Computed values

compound, space group, system, theory, result, measured
MgPb2ZnTe4, Cm, -, PBE, ρ 6.042 g/cm³; average nearest-neighbour interatomic distance 2.825 Å; unit-cell parameter a 17.48 Å; lattice constant b 4.535 Å; c-axis lattice parameter 7.876 Å; lattice angle β of the conventional cell 116.7 °, -
Cd1 Mg1 S2, #122, -, PBEsol, ρ 3.533 g/cm³; average nearest-neighbour interatomic distance 2.464 Å; unit-cell parameter a 5.727 Å; c-axis lattice parameter 11.51 Å; average distance between S and its 4 nearest neighbours 2.485 Å, -
PbCl2, Fm-3m, -, PBEsol, ρ 5.568 g/cm³; average nearest-neighbour interatomic distance 2.998 Å; unit-cell parameter a 6.923 Å; average distance between Pb and its 8 nearest neighbours 2.998 Å, "PbCl2 (cotunnite, Pnma): density 5.906 g/cm³ (X-ray)"
Nb1 O8 Ta1 V2, #115, 1 + 1 superlattice, PBEsol, ρ 5.803 g/cm³; average nearest-neighbour interatomic distance 1.972 Å; unit-cell parameter a 3.866 Å; c-axis lattice parameter 9.645 Å; average distance between Nb and its 6 nearest neighbours 1.981 Å; average distance between Ta and its 6 nearest neighbours 1.977 Å, -
Sc2TaNbAuAg, Cm, 2 + 2 superlattice, PBE, ρ 9.593 g/cm³; average nearest-neighbour interatomic distance 2.959 Å; unit-cell parameter a 12.91 Å; lattice constant b 3.039 Å; c-axis lattice parameter 12.14 Å; lattice angle β of the conventional cell 103.6 °, -
Au1 Lu1 Sn1, #186, -, LDA, ρ 12.70 g/cm³; average nearest-neighbour interatomic distance 2.785 Å; unit-cell parameter a 4.550 Å; c-axis lattice parameter 7.160 Å; average distance between Sn and its 10 nearest neighbours 3.011 Å, -
Al2 Ga1 O6 Sc1, #8, 2 + 2 superlattice, PBEsol, ρ 4.336 g/cm³; average nearest-neighbour interatomic distance 1.864 Å; unit-cell parameter a 11.47 Å; lattice constant b 3.007 Å; c-axis lattice parameter 12.21 Å; lattice angle β of the conventional cell 105.8 °, -
Ca1 Cd1 Cl2 H2 O2, #156, 2 + 2 superlattice, r2SCAN, ρ 3.453 g/cm³; average nearest-neighbour interatomic distance 1.730 Å; unit-cell parameter a 3.780 Å; c-axis lattice parameter 20.01 Å; average distance between Cd and its 3 nearest neighbours 2.295 Å; average distance between Ca and its 3 nearest neighbours 2.309 Å, -
Co1 Cu2 Pt2 Ru1 Ti2, #47, 1 + 1 superlattice, PBEsol, ρ 12.25 g/cm³; average nearest-neighbour interatomic distance 2.579 Å; unit-cell parameter a 3.546 Å; lattice constant b 3.746 Å; c-axis lattice parameter 7.890 Å; average distance between Co and its 12 nearest neighbours 2.620 Å, -
Al1 Ga1 In2 N4, #6, 2 + 2 superlattice, PBEsol, ρ 6.067 g/cm³; average nearest-neighbour interatomic distance 1.977 Å; unit-cell parameter a 5.808 Å; lattice constant b 3.328 Å; c-axis lattice parameter 10.83 Å; lattice angle β of the conventional cell 90.56 °, -
Bi1 K2 La2 Sb1, #25, 2 + 2 superlattice, PBEsol, ρ 5.346 g/cm³; average nearest-neighbour interatomic distance 3.323 Å; unit-cell parameter a 4.700 Å; lattice constant b 5.145 Å; c-axis lattice parameter 17.65 Å; average distance between Bi and its 9 nearest neighbours 3.486 Å, -
Cd1 Mg1 S4 Zn2, #156, 1 + 1 superlattice, PBEsol, ρ 3.848 g/cm³; average nearest-neighbour interatomic distance 2.362 Å; unit-cell parameter a 3.912 Å; c-axis lattice parameter 12.88 Å; average distance between Cd and its 4 nearest neighbours 2.482 Å; average distance between Mg and its 4 nearest neighbours 2.423 Å, -
Ge2 Pb1 Pd4 Sn1, #6, 1 + 1 superlattice, r2SCAN, ρ 10.19 g/cm³; average nearest-neighbour interatomic distance 2.589 Å; unit-cell parameter a 6.330 Å; lattice constant b 3.604 Å; c-axis lattice parameter 6.405 Å; lattice angle β of the conventional cell 90.07 °, -
Al1 In1 N6 Y4, #47, 1 + 1 superlattice, PBE, ρ 5.926 g/cm³; average nearest-neighbour interatomic distance 2.332 Å; unit-cell parameter a 3.357 Å; lattice constant b 4.857 Å; c-axis lattice parameter 9.993 Å; average distance between In and its 6 nearest neighbours 2.395 Å, -
hafnium titanate, #119, 1 + 1 superlattice, LDA, ρ 6.535 g/cm³; average nearest-neighbour interatomic distance 1.963 Å; unit-cell parameter a 3.850 Å; c-axis lattice parameter 9.955 Å; average distance between Ti and its 6 nearest neighbours 1.958 Å; average distance between Hf and its 6 nearest neighbours 2.039 Å, HfTiO4 (Pbcn): density 7.21 g/cm³
Se4 Sn1 Zr1, #156, -, PBE+D3(BJ), ρ 5.784 g/cm³; average nearest-neighbour interatomic distance 2.701 Å; unit-cell parameter a 3.781 Å; c-axis lattice parameter 12.19 Å; average distance between Se and its 3 nearest neighbours 2.702 Å, -